In experiments on Hg (solid), the work function is 4.49 eV (bulk, stated for liquid or solid). r2SCAN meta-GGA predicts that the hexagonal Hg (0001) surface in P6_3/mmc (13.3 Å film) (remark: doubtful) has a vacuum work function of 4.58 eV.
revTPSS predicts that Mg2TiSiN4 in Pmn21 has an electron band mass of 1.40 mₑ.